Crystal, Case, Functional, Remark, Result
S-doped Σ13 (510)[001] symmetric tilt grain boundary in bcc Mo, one segregated atom for every 0.76 nm² of boundary, DFT (PBEsol), only its sign in r2SCAN was checked against measurements, "Δ(2γ_int) per solute atom in the Rice-Wang model, solute at its most stable site on either fracture surface (negative = embrittling) -1.82 eV"
Mg at the fcc Cu Σ5 (310)[001] symmetric tilt GB, one segregated atom for every 0.81 nm² of boundary, RPBE, only its sign in r2SCAN was checked against measurements, "Rice-Wang strengthening energy per solute atom (positive = strengthening, negative = embrittling), solute left at its as-cleaved site 0.33 eV"
Ta at the (11-22)[1-100] symmetric tilt grain boundary in hcp Ru, one solute atom per 0.95 nm², DFT (PBEsol), only its sign in r2SCAN was checked against measurements, "Rice-Wang strengthening energy per solute atom (positive = strengthening, negative = embrittling), solute left at its as-cleaved site 0.10 eV"
Co impurity at the Sigma 11 (113) symmetric tilt boundary about [1-10] in fcc Rh, one segregated atom for every 0.84 nm² of boundary, r2SCAN meta-GGA, only its sign was checked against measurements, "Δ(2γ_int) per solute atom in the Rice-Wang model, solute at its most stable site on either fracture surface (negative = embrittling) -0.14 eV; change in work of separation per area, solute in the most favourable surface site on either side of the fracture -0.03 J m-2"